Simulation summary

| Compound | System | Theory | Remark | Average bulk-referenced IP of the two surfaces [eV] |
|---|---|---|---|---|
| slab model of the tetragonal ZrO$_{2}$ (110) surface (P42/nmc, free-standing, 6 cation layers) | symmetry-constrained bare 1×2 slab, indexed to a 3.6 × 3.6 × 5.2 Å cell | HSE06 on r2SCAN+rVV10 geometries | this method missed its lab check; keeps its phase only while its symmetry is held; the k-mesh can miss a band edge | 9.14 |